r2SCAN predicts that rhombohedral Fe3 P2 Ti2 (R3m) has a hole eff. mass (directional harmonic avg.) of 0.600 m0. PBEsol predicts that trigonal Cd2 Mg1 S3 (P3m1) (under biaxial strain of +3.6% in the (0001) plane, other dimensions fixed) has a hole eff. mass (directional harmonic avg.) of 0.460 m0 and a direction-averaged in-plane stress σip (positive for tension) of 4.333 GPa. HSE06 gives cubic ordered BaZr₀.₅Ti₀.₅Se₃ (Fm3̄m) (remark: doubtful: the gap is so narrow that the bands may be inverted) a hole eff. mass (directional harmonic avg.) of 0.444 m0. r2SCAN predicts that Ca5Sb2OTe (P4/mmm) has a hole eff. mass (directional harmonic avg.) of 0.255 m0. SG4 predicts that tetragonal ordered Cs₀.₅Rb₀.₅NaS (P4mm) has a hole eff. mass (directional harmonic avg.) of 1.257 m0, a G_Hill of 11.48 GPa, a VRH-averaged elastic modulus E of 29.39 GPa, an elastic modulus C11 of 42.08 GPa and an elastic modulus C12 of 7.35 GPa. LDA (VWN) predicts that trigonal ordered CsYS₁.₅Te₀.₅ (P3m1) has a hole eff. mass (directional harmonic avg.) of 0.448 m0. LDA predicts that rhombohedral In1 K1 S2 (R3m) has a hole eff. mass (directional harmonic avg.) of 0.781 m0. PBEsol predicts that tetragonal Mg1 S1 Se2 Zn2 (I4̄m2) has a hole eff. mass (directional harmonic avg.) of 0.348 m0, a G_Hill of 23.35 GPa, a VRH-averaged elastic modulus E of 62.31 GPa, an elastic modulus C11 of 103.1 GPa and an elastic modulus C12 of 30.86 GPa. r2SCAN predicts that trigonal Br1 Cd1 Li1 S1 (P3m1) (remark: doubtful) has a hole eff. mass (directional harmonic avg.) of 0.480 m0. PBEsol predicts that rhombohedral ordered PbS₀.₃₇₅Se₀.₁₂₅Te₀.₅ (R3̄m) has a hole eff. mass (directional harmonic avg.) of 0.106 m0, a G_Hill of 28.84 GPa, a VRH-averaged elastic modulus E of 72.78 GPa, an elastic modulus C11 of 88.09 GPa and an elastic modulus C12 of 26.36 GPa. BEEF-vdW predicts that monoclinic ordered LuTa₀.₅Nb₀.₅Se₄ (P2) has a hole eff. mass (directional harmonic avg.) of 0.322 m0. r2SCAN gives orthorhombic Ge1 O4 Zr1 (Cmmm) a hole eff. mass (directional harmonic avg.) of 1.709 m0. PBEsol gives orthorhombic Al1 K1 S2 (Ama2) (remark: doubtful) a hole eff. mass (directional harmonic avg.) of 2.012 m0. LDA (VWN) gives trigonal Ir1 Rb1 S2 (P3̄m1) a hole eff. mass (directional harmonic avg.) of 0.901 m0. PBEsol predicts that tetragonal ordered Mg₀.₂Zn₀.₈Te₀.₈S₀.₂ (I4̄) has a hole eff. mass (directional harmonic avg.) of 0.265 m0, a G_Hill of 21.88 GPa, a VRH-averaged elastic modulus E of 57.42 GPa, an elastic modulus C11 of 75.07 GPa and an elastic modulus C12 of 35.86 GPa. r²SCAN+D3(BJ) gives orthorhombic Ba2 O4 Pd1 (Cmmm) a hole eff. mass (directional harmonic avg.) of 1.163 m0. MVS gives monoclinic C3 Mg2 N6 Zn1 (C2/m) a hole eff. mass (directional harmonic avg.) of 0.998 m0. r2SCAN gives cubic H6 In1 Rb3 (Fm3̄m) a hole eff. mass (directional harmonic avg.) of 2.006 m0. r2SCAN gives rhombohedral ordered Ba₀.₅Ca₀.₅SeO₃ (R3̄) a hole eff. mass (directional harmonic avg.) of 3.211 m0. MGGAC predicts that tetragonal Au1 Ga1 Se2 (P4₂/m) has a hole eff. mass (directional harmonic avg.) of 1.088 m0. PBEsol predicts that rhombohedral Al1 O6 Sc1 Y2 (R3̄) has a hole eff. mass (directional harmonic avg.) of 0.979 m0, a G_Hill of 79.21 GPa, a VRH-averaged elastic modulus E of 203.0 GPa, an elastic modulus C11 of 336.1 GPa and an elastic modulus C12 of 138.1 GPa. LDA gives rhombohedral Ba3 O1 Se4 Si1 (R3m) (remark: doubtful) a hole eff. mass (directional harmonic avg.) of 1.458 m0. LDA predicts that hexagonal Al1 Ge1 K1 (P6̄m2) (remark: doubtful: the gap is so narrow that the bands may be inverted) has a hole eff. mass (directional harmonic avg.) of 0.418 m0. r²SCAN+D3(BJ)-ATM predicts that Ca2ThTe4 (Cmmm) has a hole eff. mass (directional harmonic avg.) of 1.006 m0. r²SCAN+D3(BJ) gives trigonal Cl2 Mg2 S1 (P3̄m1) (remark: doubtful) a hole eff. mass (directional harmonic avg.) of 0.687 m0. TASK predicts that BeZn3S3Se (R3m) has a hole eff. mass (directional harmonic avg.) of 0.473 m0. PBEsol predicts that orthorhombic Ba1 O5 Si1 Sr2 (Fmmm) (remark: doubtful) has a hole eff. mass (directional harmonic avg.) of 1.039 m0. r²SCAN+D3(BJ)-ATM gives tetragonal Lu1 O8 Sc1 V2 (I4̄) a hole eff. mass (directional harmonic avg.) of 1.966 m0, a highest Γ-point phonon frequency of the simulation cell of 843.6 cm⁻¹ and a LuVO₄–ScVO₄ mixing energy (I41/a endmembers as reference) of 6.058 meV/atom. vdW-DF-C09 predicts that rhombohedral Hf1 Mg1 O6 Sc2 (R3) (remark: doubtful) has a hole eff. mass (directional harmonic avg.) of 2.628 m0. LDA predicts that monoclinic Ba1 S3 Si1 (C2/m) has a hole eff. mass (directional harmonic avg.) of 1.663 m0. r2SCAN gives monoclinic C4 N4 Pb1 S4 Sr1 (C2) (remark: doubtful) a hole eff. mass (directional harmonic avg.) of 1.136 m0. LDA gives monoclinic Sb1 Sc1 Se3 (P2₁/m) (remark: doubtful: it relaxed to a cell whose proportions differ from the given one's by over 8%) a hole eff. mass (directional harmonic avg.) of 0.430 m0.